Calculated properties

Zn2SeTe (P3m1); MACE-MPA-0 (machine-learned potential); bulk modulus K 49 GPa
Li5NCl2 (R-3m); PBE; cell volume per atom 14 Å³ per atom
Na4SSe (P4/mmm), -2% biaxial strain in the (001) plane; PBE0@PBE; theoretical energy band gap 3.9 eV
Zr8Co3Cu (C222); PBE; formation energy per atom -0.2 eV/atom
titanium dioxide (TiO2) (Fm-3m), at the lattice parameters of HfO2; r2SCAN; effective mass of electrons 1.03 mₑ [observed: unstrained TiO2 (anatase, I41/amd): electron mass = 1 m_e (smallest effective mass, slightly oxygen-deficient)]
ferrous chloride (FeCl2), free-standing 2D crystal; HSE03; net magnetization 1.3 μB per atom
BeGeP2 (I-42d), uniaxially strained by -3% along [001]; PET-OMat-S (machine-learned potential) (remark: without LO-TO splitting); highest phonon wavenumber at q = 0 (without LO–TO splitting) 606 cm^-1
platinum silicide (PtSi) (P213), at the lattice parameters of CoSi; PBE (remark: without LO-TO splitting); highest phonon wavenumber at q = 0 (without LO–TO splitting) 513 cm^-1
ZrSiO4 (Cmmm); HSE06; theoretical energy band gap 3.0 eV [observed: ZrSiO4 (amorphous): band gap = 6.0 eV]
InGa2N3 (P-3m1); PET-MAD-S 1.6 (machine-learned potential); G_VRH 117.7 GPa; Young's modulus (Voigt–Reuss–Hill average) 300.3 GPa; C11 413.0 GPa; C12 156.7 GPa; C13 100.3 GPa; C33 471.4 GPa
zinc tin nitride (ZnSnN2) (R3m), (11-20) biaxial strain, ε = +1.5%; PBE; cell volume per atom 14 Å³ per atom
Zr2HfSiO8 (Pmmm); MACE-MPA-0 (machine-learned potential); min. optical phonon freq. at Γ (imag. as negative) -214.7 cm^-1